Simulation summary

At the GGA-PBEsol level, Pb8TeSSe6 in P2/m (remark: doubtful: it relaxed to a cell whose proportions differ from the given one's by over 8%) shows an excess enthalpy over a mechanical mixture of R-3m Pb4SSe3 and R-3m Pb4TeSe3 of 7.744 meV atom⁻¹.